amorphous Si3N4 surface with 4.3 NH2 nm⁻² and 4.3 NH nm⁻², bis(N,N'-diisopropylacetamidinato)manganese adsorbed, 2.33 nm² cell, gas at 10 Pa / transition-state theory on ωB97M-V//r2SCAN+rVV10 (remark: not checked against measurements; one patch of a glass that a learned potential made; the adsorbed molecule has a nearly broken bond; the slab has a lower form) / log10 θ_eq of the intact molecule at 250 °C, neglecting reactions -3.1
pristine TiN(100), tris(cyclopentadienyl)lanthanum adsorbed, 1.16 nm² cell, gas at 10 Pa / transition-state theory on r2SCAN+rVV10 (remark: not checked against measurements) / log10 θ_eq of the intact molecule at 250 °C, neglecting reactions -2.8
pristine Ru(0001), bis(ethylcyclopentadienyl)ruthenium adsorbed on a full inhibitor layer of phenylphosphonic acid (bound by PhPO3H2 → PC6H6O3* + ½ H2; 1.9 per nm²), less one molecule per cell,, 1.57 nm² cell, gas at 10 Pa / transition-state theory on optB88-vdW//r2SCAN+rVV10 (remark: not checked against measurements; with estimated vibrations) / log10 θ_eq of the intact molecule at 250 °C, neglecting reactions -0.1
bare W(110), (cyclopentadienyl)tris(dimethylamido)hafnium adsorbed on a full inhibitor layer of butyltrihydroxysilane (bound by Si(nBu)(OH)3 → SiC4H11O3* + ½ H2; 5.4 per nm²), less one molecule per cell,, 1.48 nm² cell, gas at 10 Pa / transition-state theory on r2SCAN+rVV10 (remark: not checked against measurements; the reference layer relaxed to a lower form; with estimated vibrations) / log10 θ_eq of the intact molecule at 250 °C, neglecting reactions -8.9
a-HfO2 slab with 6.7 surface OH per nm², MoOCl4 adsorbed, 1.19 nm² cell, gas at 10 Pa / transition-state theory on rev-vdW-DF2//r2SCAN+rVV10 (remark: not checked against measurements; includes a rearrangement of the surface; one patch of a glass that a learned potential made) / log10 θ_eq of the intact molecule at 250 °C, neglecting reactions 0.0
SiOCH model surface of methylated a-SiO2 (2.8 Si-CH3/nm², 1.4 OH/nm²), bis(ethylcyclopentadienyl)ruthenium adsorbed on a full inhibitor layer of (3-aminopropyl)triethoxysilane (bound by APTES + H* → SiC7H18NO2* + C2H6O; 0.7 per nm²), 1.45 nm² cell, gas at 10 Pa / transition-state theory on rev-vdW-DF2//r2SCAN+rVV10 (remark: not checked against measurements; one patch of a glass that a learned potential made; the slab may have a lower form; with estimated vibrations) / log10 θ_eq of the intact molecule at 250 °C, neglecting reactions -7.9
pristine Cu(111), (1-ethyl-1,4-cyclohexadiene)(ethylbenzene)ruthenium adsorbed on a full inhibitor layer of 3-hexyne (bound by hexyne → C6H9* + ½ H2; 2.7 per nm²), less one molecule per cell,, 1.48 nm² cell, gas at 10 Pa / transition-state theory on r2SCAN+rVV10 (remark: not checked against measurements; with estimated vibrations) / log10 θ_eq of the intact molecule at 250 °C, neglecting reactions -5.5